tetragonal potassium borohydride
functional: LDA
calculated direct band gap: 5.448 eV

ordered Mo₁.₅W₁.₅Si [#155]
functional: AM05
volume: 14.5 Å3/atom

LaMg₈(110) slab [#139], film 13.6 angstroms in thickness
functional: HSE06
work function: 3.38 eV

orthorhombic perovskite lanthanum gallate, substitutional Eu on the La site, 1/8 substitution
functional: PBEsol
cell length a: 5.497 Å
unit-cell edge length b: 7.762 Å
c: 5.481 Å
average nearest-neighbor distance at the 8-coordinate dopant site: 2.520 Å
atomic volume change ΔΩ/Ω0: -0.406 %

bcc chromium(311) slab, film 8.9 angstroms in thickness
functional: HSE06
density of states within about 0.2 eV of the Fermi energy: 0.468 states/eV per atom

CaI₆Sr₂ [#12]
functional: vdW-DF2
direction-averaged hole mass mh (harmonic mean): 0.805 m₀

Pd₂Pt₃(110) slab [#139], film 3.9 angstroms in thickness
functional: r²SCAN
density of states within about 0.2 eV of the Fermi energy: 1.752 states/eV per atom

GaSc₂Te [#63]
functional: PBEsol
calculated bandgap: 0.00 eV

Te₃TiZr [#11]
functional: r²SCAN
minimum interatomic distance: 2.746 Å

CdZn4S5 [Imm2], (100) surface, 7.7 Å film
functional: SOGGA
EA: 3.78 eV

AgF₂Ni(112̄0) slab [#166], film 7.3 angstroms in thickness
functional: PBEsol
work function: 4.54 eV

Ba₃O₉Ti₂Zr [#38], substitutional H on the O site (next to 1 Ti), 1/18 substitution
functional: SevenNet-l3i5 (machine-learned potential)
energy of substitution: 4.10 eV

NbNi₂ [#194], neutral Nb antisite on the Ni site (site 1 of 2), supercell of 36 atoms
functional: r²SCAN
mean outward displacement of first-shell atoms from the defect site: 0.079 Å
greatest distance moved by any host atom: 0.098 Å

ordered RbAsS₀.₅Se₁.₅ [#1], neutral Se antisite on the S site, supercell of 32 atoms
functional: r2SCAN+rVV10
calculated largest energy gap near the Fermi level: 1.665 eV
calculated energy gap between occupied and unoccupied states: 1.665 eV

Hf₂La₂O₅Se₂(101) slab [#139], film 8.0 angstroms in thickness
functional: r²SCAN
EA: 1.99 eV

MgI2 [P3m1], sheet, 4 layers
functional: PBEsol+D3(BJ)
ionization energy: 6.56 eV

Au₂In₇Sr₃ [#12]
functional: BEEF-vdW
density of states within about 0.4 eV of the Fermi energy: 0.444 states/eV per atom

Mg3MoO6 [R3], Sb substituting for Mg (site 1 of 3), 1 in 21
functional: r²SCAN
energy of substitution: 4.55 eV

Rb2MnI6 [Fm-3m], (111) surface, 12.8 Å film
functional: r²SCAN
⟨dNN⟩: 2.974 Å
slab thickness d between the centres of the outermost atoms: 9.708 Å
minimum interatomic distance: 2.707 Å

Mg2HgZnTe4 [Pm], I substituting for Te (next to 1 Hg, 1 Mg and 2 Zn), 1 in 16
functional: HSE06
energy of substitution: 0.95 eV

ordered PuAs₀.₂₅P₀.₇₅ [#221]
functional: HSE06
density of states within about 0.4 eV of the Fermi energy: 0.390 states/eV per atom
spin polarization near the Fermi level: 83.38 %
maximum local spin moment: 4.762 μ_B

CoIrNi₂Sc₄ [#166]
functional: HSE06
remark: doubtful: it includes the strain energy of another functional's geometry
enthalpy of formation: -0.60 eV/atom

Ti5NbIr6 [Immm]
functional: PBEsol
density of states within about 0.4 eV of the Fermi energy: 0.608 states/eV per atom

AgHfZr(110) slab [#107], film 6.8 angstroms in thickness
functional: r²SCAN
density of states within about 0.2 eV of the Fermi energy: 1.431 states/eV per atom

Pd₂Ta(001) slab [#139], film 12.5 angstroms in thickness
functional: optB88-vdW
work function: 5.20 eV

NbMoCu2Al8 [P312], neutral Al vacancy (next to 6 Al, 3 Cu and 3 Nb), 36-atom cell
functional: v2-sregTM
density of states within about 0.4 eV of the Fermi energy: 0.506 states/eV per atom

Mg4STe3 [Pmm2], neutral Te vacancy (site 1 of 2), 32-atom cell
functional: HISS
calculated largest energy gap near the Fermi level: 2.117 eV
calculated energy gap between occupied and unoccupied states: 2.117 eV

Ba₂BiO₆Ta [#148], substitutional Pb on the Bi site, 1/4 substitution
functional: HSE06
remark: doubtful: it includes the strain energy of another functional's geometry
energy of substitution: 1.16 eV

Ru₂V₃(110) slab [#123], film 6.3 angstroms in thickness
functional: vdW-DF3-opt1
remark: doubtful: it includes the strain energy of another functional's geometry
specific surface energy: 2.93 J/m^2

AlFeMnNb [#216], neutral Al antisite on the Fe site, supercell of 32 atoms
functional: MS1
density of states within about 0.4 eV of the Fermi energy: 0.726 states/eV per atom
spin polarization near the Fermi level: -50.28 %
M_tot per cell: 5.925 μ_B
maximum local spin moment: 0.801 μ_B

Hf4ZrSe8Te2 [P3m1], neutral Hf vacancy (site 2 of 4), 45-atom cell, from the pure elements
functional: rev-vdW-DF2
remark: doubtful: it includes the strain energy of another functional's geometry
defect formation energy: 4.85 eV

In₃O₂Sr₇ [#10], substitutional Ge on the In site (next to 2 In and 10 Sr), 1/6 substitution
functional: LDA
remark: doubtful: it includes the strain energy of another functional's geometry
energy of substitution: -0.05 eV